Simulation summary

| Crystal | Space group | Functional | Lowest Γ-point phonon frequency excluding acoustic modes (imaginary reported as negative) [cm-1] |
|---|---|---|---|
| ordered Ga0.2In0.8N | I4/m | SevenNet-l3i5 (machine-learned potential) | -157.6 |